Simulation summary

crystal & case & functional & remark & min. Mo-Si interatomic distance, d_min [Å] & min. Mo-Ni interatomic distance, d_min [Å] & net Bader charge of the Mo solute atom [e] & normal expansion relative to the clean grain boundary [Å] \\
\hline
Mo substituting for Ni at the (101) twin boundary in MnP-type NiSi & 1.98 solute atoms per nm² & DFT (r2SCAN) & a lower structure may exist; the solute changed the boundary's structure & 2.37 & 2.79 & 0.44 & 0.16 \\